Crystal	System	Theory	Remark	Core-level Hf 4f binding-energy shift (relative to the same atom without the defect) [eV]
monoclinic HfO2(001) film on an amorphous SiO2 substrate	Hf atom (bonded to 6 O at 1.91 to 2.20 Å; 6.0 Å from the defect's centre; 1.7 Å into the monoclinic HfO2 from the interface) at interstitial H (charge -1; 4.2 Å into the monoclinic HfO2 from the interface) in a stack	HSE06 ΔSCF	atoms' shifts narrowly missed their lab check; one small model of the interface; the frozen core made Hf's shifts 21% too large in test molecules	-0.15